First-principles data

LiBeAs [P63mc], (11-20) surface, 3.8 Å film; HISS; VBM depth below vacuum 4.4 eV
GaCuAu2Sc4 [R-3m]; LDA (VWN); density of electronic states g(E) within roughly 0.2 eV on either side of the Fermi level 0.800 states/eV per atom
zirconium diselenide [Fd-3m]; LDA; cell volume per atom 25 Å^3/atom
PtZr2Ge2 [P4/mbm]; PBEsol; computed electronic band gap 0.0 eV
CrHf2N3 [Immm], (001) surface plane, film 18.4 angstroms in thickness; HSEsol; WF 3.8 eV
CaBe2P2 [P-3m1]; HSE06; computed electronic band gap 1.4 eV
Ta2MoRh9 [P4/mmm], neutral Ta vacancy, 48-atom cell; r²SCAN+SOC; density of electronic states g(E) within roughly 0.4 eV on either side of the Fermi level 0.652 states/eV per atom
theta-Ga2Cu [P4/mmm]; v2-sregTM; density of electronic states g(E) within roughly 0.4 eV on either side of the Fermi level 0.261 states/eV per atom
ruthenium monosulfide [P4/nmm], nanosheet, 1 ML; optB88-vdW; WF 5.0 eV
BaPt2GeBi [P2_1/m], (010) surface plane, film 7.0 angstroms in thickness; PBEsol; γ_surf 0.8 J/m²
Mo2SSe3 [Pmc2_1], nanosheet, 1 ML; HSE06+D3; computed electronic band gap 2.1 eV
Zr3TaSi2 [Fmm2], (110) surface, 6.8 Å film; PBEsol; density of electronic states g(E) within roughly 0.2 eV on either side of the Fermi level 0.930 states/eV per atom